First-principles data

We ran PBE0-D3(BJ)/SMD//B3LYP-D4 on the aqueous scission of the scandium–nitrogen bond in ScCl2(H2O)-NHSc(OH)2(H2O) (a molecular model for ScN) by HF in the presence of H3O⁺ (explicit solvation by 3 extra waters, 1 molar etchant in preassociated form, bond from metal to entering group formed first) (remark: this method missed its lab check; no saddle was found, so a constrained structure stands in for it; a structure keeps a stray imaginary mode; includes the metal's uptake of water; the metal may hold too few waters; forms with a further bridge, which can be much lower, were left out) and found that its Gibbs energy of the second transition state relative to the separated reactants (Sc-N breaks, 25 °C) is -106.5 kJ/mol.
When Si–O bond cleavage in Si(OSiH3)(OH)F-OSiH3 (SiO2 cluster model) by HF2⁻ and NH4⁺ in aqueous solution (associative mechanism, 3 additional explicit waters, preformed etchant complex at 1 mol/L) is calculated with ωB97M-V/SMD//B3LYP-D4 (remark: this method missed its lab check; in ωB97M-V/SMD it lies below a neighboring minimum, so is no barrier from that side; the vibrations don't confirm a saddle), the Gibbs energy of the second transition state relative to the separated reactants (H transfer, 25 °C) is 28.4 kJ/mol.
We ran r2SCAN-D4/SMD//B3LYP-D4 on the aqueous cleavage of the Si-Si bond of Si(OH)F-Si on an edge of a ten-atom cage cut from silicon and capped with H, as on a (100) face (a cluster model of silicon) by acid hydrolysis with H3O⁺ (3 extra explicit H2O, [etchant] = 1 M, associative pathway) (remark: this method missed its lab check; in ωB97M-V/SMD it lies below a neighboring minimum, so is no barrier from that side; probably too high, as the hydronium must stay beside the bond) and found that its Gibbs energy of the second transition state relative to the separated reactants (H transfer, 25 °C) is 84.6 kJ/mol and its Gibbs energy of the fourth transition state relative to the separated reactants (2 H transfers, 25 °C) is 93.6 kJ/mol.
We ran LC-ωPBE-D3(BJ)/SMD//B3LYP-D4 on H3PO4-mediated Si–O bond hydrolysis in Si(OH)3–OSi(OH)F2 (SiO2 cluster model) in water (3 extra explicit H2O, [etchant] = 1 M, associative pathway) (remark: this method missed its lab check) and found that its Gibbs energy of the second transition state relative to the separated reactants (H transfer, 25 °C) is 67.4 kJ/mol and its Gibbs energy of the second intermediate relative to the separated reactants (adduct, 25 °C) is 62.6 kJ/mol.
When Si–O bond cleavage in Si(CH2Cl)(CH3)2-OSiH3 (silylated oxide or low-k film cluster model) by HF2⁻ in aqueous solution (3 extra explicit H2O, [etchant] = 1 M, associative pathway) is calculated with PBE0-D3(BJ)/SMD//B3LYP-D4 (remark: this method missed its lab check; in ωB97M-V/SMD it lies below a neighboring minimum, so is no barrier from that side), the Gibbs energy of the second transition state relative to the separated reactants (Si-O breaks and H transfer, 25 °C) is 79.4 kJ/mol.
We ran PBE0-D3(BJ)/SMD//B3LYP-D4 on the aqueous scission of the gallium–nitrogen bond in Ga(OH)2(H2O)-NHGa(OH)2(H2O) (a molecular model for GaN) by HF in the presence of H3O⁺ (explicit solvation by 3 extra waters, 1 molar etchant in preassociated form, bond from metal to entering group formed first) (remark: this method missed its lab check; no saddle was found, so a constrained structure stands in for it; includes the metal's uptake of water; the metal may hold too few waters; forms with a further bridge, which can be much lower, were left out) and found that its Gibbs energy of the second transition state relative to the separated reactants (Ga-N breaks, 25 °C) is 6.3 kJ/mol.
We ran PBE0-D3(BJ)/SMD//B3LYP-D4 on neutral hydrolysis of the Ge–N bond of GeF3-NHGe(OH)3 (a model cluster for the oxidized germanium nitride surface) in water (model with 3 extra explicit waters, reacting associatively in pure water) (remark: this method missed its lab check; in ωB97M-V/SMD it lies below a neighboring minimum, so is no barrier from that side) and found that its Gibbs energy of the second transition state relative to the separated reactants (H transfer, 25 °C) is -24.5 kJ/mol.
When Si–Ge bond cleavage in SiH(OH)2-GeH3 (SiGe cluster model) by OH⁻ and N(CH3)4⁺ in aqueous solution (associative mechanism, 3 additional explicit waters, preformed etchant complex at 1 mol/L) is calculated with PBE0-D3(BJ)/SMD//B3LYP-D4 (remark: this method missed its lab check; in ωB97M-V/SMD it lies below a neighboring minimum, so is no barrier from that side), the Gibbs energy of the second transition state relative to the separated reactants (Si-Ge breaks, 25 °C) is -0.2 kJ/mol.